Within GW (G0W0@HSE06), Ca2Ga2O5 [Ima2] (+2% biaxial strain in the (001) plane) is found to have a calculated energy gap of 4.40 eV.

Within HSE06 hybrid DFT, ZrMoSi2C4 [P3m1] (P3m1 atomic arrangement with 40% mixed pairs) is found to have a calculated energy gap of 0.00 eV.